First-principles data

PBE gives K2NiF4-type MoO4Sr2 (at 8 GPa) an electronic density of states near the Fermi level (within about 0.2 eV) of 0.346 states/eV per atom.
PW91 gives PtAu (R-3m) an electronic density of states near the Fermi level (within about 0.2 eV) of 0.565 states/eV per atom and an average v_F of 6.563 10⁵ m/s.
r2SCAN gives K2Zn6O7 (potassium zinc oxide) (P4_2/mnm) (+0.75% isotropic strain within the (100) plane) a strain energy of -0.892 meV atom⁻¹ and a mean in-plane stress (negative in compression) of 0.822 GPa.
r2SCAN+SOC gives Li3PS2Se2 (P-42m) (Cmm2-type order, 57% pairs of dissimilar atoms) (remark: doubtful: it includes the strain energy of another functional's geometry) an E_f of -0.98 eV atom⁻¹.
PBE gives MgZnSSe (P3m1) (+2% biaxial strain in the (0001) plane) a strain energy of 5.324 meV atom⁻¹ and a mean in-plane stress (negative in compression) of 1.855 GPa.
HSE06@PBE predicts that Bi2WO6 (bismuth tungsten oxide) (Cmce) has a calculated energy gap of 1.84 eV.
PBEsol predicts that Zn2SeTe (P3m1) (remark: without LO-TO splitting) has a highest optical phonon frequency at Γ of 214 cm^-1.
LDA gives GeO4Sn (Cmmm) (under uniaxial strain of +3% in the [010] direction, other dimensions fixed) (remark: without LO-TO splitting) a highest optical phonon frequency at Γ of 759 cm^-1.